formula; space group; case; theory; remark; result
Ag2Cu2TeO6; -; (010) film, about 9 Å thick (on the ordered crystal's own axes); hybrid DFT (HSE06); "not the ground state; doubtful"; theoretical energy band gap 1.7 eV
YLu2AlLa12O4; Pmm2; -; hybrid DFT (HSE06); doubtful: it includes the strain energy of another functional's geometry; formation enthalpy -1.2 eV/atom
Ni4Rh5; No. 139; (001) surface plane, 5.5 Å thick layer; PET-OMat-S (machine-learned potential); -; specific surface energy 2.2 J/m2
InSSbSe2; No. 156; ultrathin sheet, 1-layer; PET-OMat-S+D3(BJ) (machine-learned potential); -; formation enthalpy -0.4 eV/atom
Co2NbNi; No. 166; -; DFT (r2SCAN); doubtful; "Voigt–Reuss–Hill shear modulus 113.5 GPa; E_Hill 291.9 GPa; C11 397.5 GPa; C12 169.3 GPa; C13 132.5 GPa; C33 383.6 GPa"
AgPd2Zn; No. 225; Fe replacing Pd, 1 out of 16; r2SCAN+rVV10; -; "DOS within ~0.4 eV of E_F 0.266 states/eV per atom; electron spin polarization in an energy window around E_F -9.58 %; net spin magnetisation per cell 2.819 Bohr magnetons; largest local magnetic moment (spin contribution) 3.157 Bohr magnetons"
GeO6SrTe; No. 149; (11-20) surface plane, 7.6 Å thick layer; DFT (r2SCAN); -; specific surface energy 1.3 J/m2
B2Fe5Hf; No. 71; Cl replacing B, Cl doping level: 25%; DFT (r2SCAN); -; "lattice parameter a 3.271 angstrom; length of lattice vector b 6.759 angstrom; cell length c 8.547 angstrom; average nearest-neighbor distance at the 7-coordinate dopant site 2.402 angstrom; change in cell volume per atom 6.960 %"